First-principles data

When Ge3Pt4Sr2Y (P-4m2, tetragonal) is calculated with r²SCAN, the 4d orbital population per Y atom (occupied states) is 2.1, the DOS-weighted average of E − EF over occupied Y 4d states is -2.93 eV, the 5d orbital population per Pt atom (occupied states) is 9.1, the DOS-weighted average of E − EF over occupied Pt 5d states is -3.61 eV, the 4s orbital population per Ge atom (occupied states) is 1.5 and the DOS-weighted average of E − EF over occupied Ge 4s states is -9.12 eV. We ran r²SCAN on Na2CaZrSi2O7F2 (P21/c) and found that its 4d orbital population per Zr atom (occupied states) is 1.7, its band center ε_4d − E_VBM of occupied Zr states is -3.38 eV, its 3p orbital population per Si atom (occupied states) is 0.9, its band center ε_3p − E_VBM of occupied Si states is -3.74 eV, its 2p orbital population per O atom (occupied states) is 5.2 and its band center ε_2p − E_VBM of occupied O states is -2.17 eV.